Computed values

At the r2SCAN+rVV10 level, AgSbSe2 (C2/c) shows a volume of 24.7 Å³ per atom.
At the DFT (r2SCAN) level, KBa2Os3O12 (R-3m) shows a volume of 14.2 Å³ per atom.
At the r2SCAN+rVV10 level, C14H10CdN2O5 (P2/c) shows a volume of 9.8 Å³ per atom.
At the DFT (r2SCAN) level, CaYIr2Al (Imm2) shows a volume of 20.2 Å³ per atom.
According to DFT (r2SCAN), Ca4AsNSe (I4mm) has a volume of 23.2 Å³ per atom.
According to r2SCAN+rVV10, Ba2CaS3 (P-3m1) has a volume of 29.2 Å³ per atom.
According to DFT (r2SCAN), SrY2Ag (P4mm) has a volume of 32.5 Å³ per atom.
According to DFT (r2SCAN), CrMn2Fe (Fm-3m) has a volume of 12.6 Å³ per atom.